Computed values

compound & symmetry & method & remark & highest Γ-point phonon frequency [1/cm] \\
\hline
trigonal ordered Mg$_{0.5}$Cd$_{0.5}$Te & P3m1, No. 156 & PET-MAD-S 1.6 (machine-learned potential) & without LO-TO splitting & 255 \\